NiSnSb in P21/c, no. 14 by DFT (r2SCAN) -> magnetization M 0.00 μ_B/atom